When a free-standing (110) film of 8 cation layers cut from polar orthorhombic (Pca21) ZrO2 (polar axis c, in-plane lattice relaxed, with areas as cut, bare) is calculated with one-shot HSE06 on r²SCAN+rVV10 orbitals and geometries (remark: not checked against measurements; the k-mesh can miss a band edge), the E_vac − E_VBM averaged over both surfaces is 6.67 eV, the depth of the conduction band minimum below the vacuum level, averaged over both faces is 1.44 eV and the calculated band gap (counting any surface states) is 5.23 eV.